Al4As3PO16 (space group I-4), -3% uniaxial strain along [001]
functional: HSE06@PBE
theoretical Eg^dir: 6.344 eV

CrMoN2 (space group P3m1), -3% uniaxial strain along [1-100]
functional: TPSS
density of electronic states g(E) within roughly 0.4 eV on either side of the Fermi level: 0.532 states/eV per atom
energy difference ΔE with respect to the unstrained lattice: 12.48 meV per atom
applied uniaxial stress (σ > 0 for tension): -14.80 GPa